Simulation summary

Formula & Case & Functional & Remark & Result \\
\hline
amorphous InGaZnO_x (In/Ga/Zn molar ratio 10/1/1) & O atom (bonded to 4 In and 1 Zn; 3.94 Å from the defect) at interstitial H (charge -1; as a hydroxyl; nearest metals In at 2.4 Å, In at 2.7 Å, In at 2.8 Å, Ga at 2.9 Å and In at 3.4 Å) & HSE06 on r²SCAN geometries & such values missed their lab check; a learned potential made the glass; the structure isn't a minimum in HSE06; it may ionize in a larger cell; metals trap two of the electrons, and in HSE06 such forms are almost never as stable as charge +1; includes a lasting rearrangement of the glass & ¹⁷O NMR quadrupolar coupling parameter C_Q -1.00 MHz \\
wurtzite AlN & defect pair of carbon substituting for nitrogen and beryllium substituting for aluminum (C_N–Be_Al), charge +4, C1 symmetry, local vibrational mode: the 3rd highest of 3 & r2SCAN & less sure, as it changed much in a smaller cell & kinetic energy distribution (KED) fraction for the Be atom in the defect 0.46; normalized kinetic energy distribution (KED) weight in the mode for a neighboring N atom 1.60 Å away from the defect's Be 0.17; normalized kinetic energy distribution (KED) weight in the mode for a neighboring N atom 1.43 Å away from the defect's C 0.10; kinetic energy distribution (KED) fraction for the C atom in the defect 0.07; normalized kinetic energy distribution (KED) weight in the mode for a neighboring N atom 1.65 Å away from the defect's Be 0.06; tilt of the defect Be atom's oscillation direction away from the c-axis 24 ° \\
amorphous SiO2 with an OH coverage of 4.1 nm⁻² & etch step (*O)2SiF2 + HF(g) + NH3(g) → (*O)SiF3 + *OH + NH3(g) (HF breaking the Si-O back bond, with NH3 as the proton's relay), Si site, starting bonds (Å): F 1.58, F 1.58, O 1.59, O 1.61, cell 1.45 nm² & ωB97M-V//r²SCAN+rVV10 & r2SCAN+rVV10 missed its lab check on barriers; a barrierless path may exist; a higher saddle may lie on the way; one patch of a glass that a learned potential made; one site of one small amorphous model; the product is barely a minimum; the reference surface relaxed to a lower form; the saddle covers only a later part of the step; the saddle covers only part of the step; the surface is metastable, as it has a lower form & transition-state energy relative to the adsorbed products 0.06 eV \\
amorphous In-Zn oxide (In:Zn = 2:1) & Zn atom (bonded to 4 O; 3.92 Å from the defect) at an O vacancy (charge 0; the missing O was bonded to 3 In and 1 Zn; nearest metals In at 1.7 Å, In at 2.2 Å, Zn at 2.3 Å, In at 2.7 Å and Zn at 3.4 Å) & r2SCAN & such values missed their lab check; a learned potential made the glass; it may ionize in a larger cell & C_Q (e²qQ/h) of ⁶⁷Zn 24.3 MHz; asymmetry parameter η of the electric field gradient tensor 0.41 \\